[Stillinger-Weber (force field)] HgZnSSe in P63mc: B0 = 71 GPa
[GGA-PBEsol] CeRu2BP in Cmcm: B0 = 199 GPa
[rVV10] C6H14P4O4Te2 in P-1: B0 = 11 GPa
[MACE-MPA-0 (machine-learned potential)] K2MoF6 in P-3m1: B0 = 15 GPa
[MACE-MPA-0 (machine-learned potential)] MoCoPt2 in P4/mmm: B0 = 258 GPa
[GGA-PBEsol] TiTaRh5Pt in Pmm2: B0 = 279 GPa
[r²SCAN] La2Ni2SnSiP2 in P4mm: B0 = 81 GPa
[GGA-PBEsol] RuPd4PtSi3 in Amm2: B0 = 205 GPa
[PET-OMat-S (machine-learned potential)] Co4Pd3Mn2 in C2/m: B0 = 133 GPa
[r²SCAN] SrPtBr6 in R-3: B0 = 24 GPa
[MACE-MPA-0 (machine-learned potential)] Ta7Si in I4/mmm: B0 = 206 GPa
[MACE-MPA-0 (machine-learned potential)] MnCo5P in P4/mmm: B0 = 173 GPa
[LDA] CaTiIrAl in F-43m: B0 = 141 GPa
[PET-OMat-S (machine-learned potential)] Ti5TaPt6 in Cmmm: B0 = 195 GPa
[WC] Sr3CaO4 in Cmmm: B0 = 100 GPa
[PET-MAD-S 1.6 (machine-learned potential)] Sr2PdGa3 in P63/mmc: B0 = 52 GPa
[r²SCAN] Ti3Cr2N4 in C2/m, at 4 GPa: B0 = 289 GPa
[GGA-PBEsol] Cd2Mg4S3Se3 in P3m1: B0 = 53 GPa
[MACE-MPA-0 (machine-learned potential)] Mg2GeSiO6 in Cc: B0 = 101 GPa
[PET-OMat-S (machine-learned potential)] Ba2PbBi2 in Cmc2_1: B0 = 19 GPa
[BEEF-vdW] CO2 in Pa-3: B0 = 10 GPa; vs observed: bulk modulus 6.1 GPa (I)
[r²SCAN+rVV10] Sn2PtTe6 in P-3m1: B0 = 34 GPa
[MACE-MPA-0 (machine-learned potential)] Fe4Sb5O13 in P-1 (remark: not the ground state): B0 = 34 GPa
[GGA-PBEsol] TiRu2Ni in P4/mmm, on the lattice of WRu2Ni: B0 = 235 GPa